First-principles data

* Cs5KH4F2 (C2/m): HSE06 K–neighbour distance averaged over the 6 closest atoms 2.934 Å, Cs–neighbour distance averaged over the 6 closest atoms 3.118 Å
* Cs2KNa3I6 (Cm): r²SCAN K–neighbour distance averaged over the 6 closest atoms 3.488 Å, Na–neighbour distance averaged over the 6 closest atoms 3.321 Å